amorphous oxide with a metal composition of In:Ga:Zn = 1:4:1, O vacancy (charge +1)
functional: r2SCAN
remark: not checked against measurements; a learned potential made the glass; such forms are almost never the stable ones; some sites may ionize in a larger cell
SD of the complete ESR hyperfine pattern from In, Ga and H (29-site average): 164.8 mT
total In, Ga and H hyperfine broadening of the ESR signal (1σ), lowest of 29 sites: 34.6 mT
greatest overall electron spin resonance rms line width due to In, Ga and H hyperfine structure among 29 sites: 851.9 mT
1σ spread over 29 sites in the rms width of the full EPR spectrum due to In, Ga and H hyperfine splittings: 192.2 mT